amorphous Ga-Zn oxide (Ga:Zn = 2:1), O atom (bonded to 2 Ga and 1 Zn; 3.52 Å from the defect) at an O vacancy (charge +2; the missing O was bonded to 2 Ga and 1 Zn; nearest metals Ga at 2.0 Å, Ga at 2.3 Å, Zn at 2.5 Å, Ga at 3.1 Å and Ga at 3.4 Å); DFT (r2SCAN) (remark: such values missed their lab check; a learned potential made the glass; includes a lasting rearrangement of the glass); C_Q (e²qQ/h) of ¹⁷O: 4.64 MHz; asymmetry parameter of the nuclear quadrupole interaction: 0.19